| Compound | Symmetry | Case | experiment | Method | Remark | Result |
|---|---|---|---|---|---|---|
| TlAgSe (thallium silver selenide) | P4/nmm, no. 129 | - | - | GGA-PBEsol | - | onset of the high-absorption region (α ≥ 10/μm) 0.824 eV; spectral reflectance at 589 nm 43.82 %; RI at 589 nm 4.161; extinction coefficient at 589 nm 1.729; RI at 193 nm 1.205; extinction coefficient at 193 nm 2.258 |
| Ru3AsP | P3m1 | 3 + 3 superlattice | - | LDA | - | density of states within about 0.4 eV of the Fermi energy 0.644 states/eV per atom |
| TiCl$_{2}$Br$_{2}$ | P2/c, no. 13 | - | - | HSE06+D3 | doubtful: two programs disagree under rev-vdW-DF2 | unit-cell parameter b 7.922 Å |
| Y$_{6}$Ru$_{4}$ZnCd intermetallic | P4/mmm, no. 123 | 1:1 superlattice | - | GGA-PBEsol | doubtful: differences from other cells or methods may come from unequal k-meshes, smearings or other settings | density of states within about 0.4 eV of the Fermi energy 0.628 states/eV per atom |
| Ti$_{6}$SnPb intermetallic | F4$_{1}$32, no. 210 | 2:2 superlattice | - | HSE06 | - | cell volume per atom 18.0 Å³ per atom |
| ordered NdCd$_{0.5}$Hg$_{0.5}$ | P4/mmm, no. 123 | 1:1 superlattice | - | HSE06 | doubtful: the cells may be in different spin or electronic states, so their differences needn't come from the stated change | density of states within about 0.4 eV of the Fermi energy 0.665 states/eV per atom; spin polarization near the Fermi level 17.66 %; largest atomic spin magnetic moment 3.341 μ_B |
| 3C-SiC | F$\bar{4}$3m, no. 216 | - | electron mass = 0.345 m_e (cubic, average mass at X valley) | GGA-PBEsol | - | CBM effective mass 0.29 m_e |
| RbO | Cmce | - | - | HSE06 | - | calculated bandgap energy 3.60 eV |
| Ir2Co2SiGe | P4mm | 1 + 1 superlattice | - | r²SCAN | doubtful: the cells may be in different spin or electronic states, so their differences needn't come from the stated change | net magnetic moment μ 0.56 μB/atom |
| AlGaTe3 | Pmm2 | 2 + 2 superlattice | - | r²SCAN | doubtful | CBM effective mass 0.43 m_e |
| PuRh$_{3}$B$_{2}$ (plutonium rhodium boride) | P6/mmm, no. 191 | - | - | PBEsol+SOC | - | density of states within about 0.4 eV of the Fermi energy 0.891 states/eV per atom; largest atomic spin magnetic moment 4.738 μ_B; largest single-atom μ$_{orb}$ (magnitude) 3.056 μ_B |
| CaPt$_{2}$Sb$_{2}$ (calcium platinum antimonide) | P4/nmm, no. 129 | - | - | PET-MAD-S 1.6 (machine-learned potential) | - | formation energy from the elements -0.77 eV/atom |
| Cr$_{4}$Ga intermetallic | I4/m, no. 87 | - | - | LDA | - | density of states within about 0.4 eV of the Fermi energy 0.679 states/eV per atom |
| Sc$_{4}$As$_{2}$BiSb | R$\bar{3}$m, no. 166 | 1:1 superlattice | - | GGA-PBEsol | - | cell volume per atom 22.5 Å³ per atom |
| ZrTiSe$_{2}$S$_{2}$ | Cm, no. 8 | 1:1 superlattice | - | rVV10 | - | formation energy from the elements -1.37 eV/atom |
| TaCoMo intermetallic | P$\bar{4}$m2, no. 115 | 2:2 superlattice | - | PET-OMat-S (machine-learned potential) | - | cell volume per atom 15.0 Å³ per atom |
| Rb$_{2}$TiCl$_{5}$ (rubidium titanium chloride) | P4/mmm, no. 123 | - | - | GGA-PBEsol | - | net magnetic moment μ 0.12 μB/atom |
| TiNbPt2Si2 | Pmc21 | 1 + 1 superlattice | - | PBEsol+DMFT | - | calculated bandgap energy 0.00 eV |
| CaPbTl$_{2}$Se$_{2}$Br$_{2}$ | R3m, no. 160 | 1:1 superlattice | - | r2SCAN+rVV10 | - | CBM effective mass 0.53 m_e |
| MoPt$_{3}$ intermetallic | Pm$\bar{3}$m, no. 221 | - | - | rev-vdW-DF2 | - | density of states within about 0.4 eV of the Fermi energy 1.154 states/eV per atom; spin polarization near the Fermi level 12.42 %; largest atomic spin magnetic moment 1.193 μ_B |
| CoNiPt$_{2}$ intermetallic | Pmmm, no. 47 | 3:3 superlattice | - | GGA-PBEsol | - | density of states within about 0.4 eV of the Fermi energy 1.325 states/eV per atom; spin polarization near the Fermi level -41.01 %; largest atomic spin magnetic moment 1.845 μ_B |
| WAl$_{5}$ intermetallic | P6$_{3}$22, no. 182 | - | - | BLYP | - | cell volume per atom 16.0 Å³ per atom |
| BaCaHg$_{2}$Ge$_{2}$ (barium calcium mercury germanide) | P$\bar{6}$m2, no. 187 | 2:2 superlattice | - | LDA | doubtful: it includes the strain energy of another functional's geometry | formation energy from the elements -0.69 eV/atom |
| BaLa$_{2}$O$_{2}$ (barium lanthanum oxide) | I4/mmm, no. 139 | - | - | SevenNet-0 (machine-learned potential) | - | cell volume per atom 31.8 Å³ per atom |